Computed values

formula, functional, thermodynamically stable charge state with the Fermi level at mid-gap [e], highest stable charge state [e], smallest stable q (signed) [e]
substrate-free 1L 2H-WS2 with one P adatom, HSE06, 0.00, 1, -1
Re on Mo's site beside O on S's site in free-standing monolayer 2H-MoS2, HSE06, 1, 1, 0.00